Simulation summary

At the HSE06 level, MgGa2GeO6 (space group R3) shows a calculated least direct gap of 4.99 eV.
According to HSE06, delafossite LuAgO2 (space group R-3m) has a calculated least direct gap of 4.34 eV.